Computed values

r2SCAN+SOC gives AgAuLaLi (R3m, #160) a cell volume per atom of 22 Å^3/atom.
DFT-PBEsol predicts that CaCuNiSi (P6_3mc, #186) has a density of electronic states g(E) within roughly 0.2 eV on either side of the Fermi level of 0.411 states/eV per atom, a GH of 44.49 GPa, a polycrystalline Young's modulus (Hill) of 113.0 GPa, a C11 of 210.3 GPa, a C12 of 77.02 GPa and a C13 of 26.61 GPa.